When Hf<sub>3</sub>W<sub>3</sub>C<sub>2</sub>N<sub>4</sub> [P321] is calculated with optB86b-vdW, the calculated electronic band gap is 0.0 eV.